formula & space group & functional & states at the Fermi level [per eV per atom] \\
\hline
CaW$_{2}$B$_{6}$ & Immm & r2SCAN & 0.29 \\
Ca3Rh2As2 & Pbcm & r2SCAN & 0.25 \\